Simulation summary

Calculations on PtBaF (R-3m) with r2SCAN + SOC yield an Eg (r2SCAN+SOC) of 0.49 eV. Calculations on AlSc₃Te₆ (Cmc2₁) with r2SCAN + SOC yield an Eg (r2SCAN+SOC) of 0.86 eV.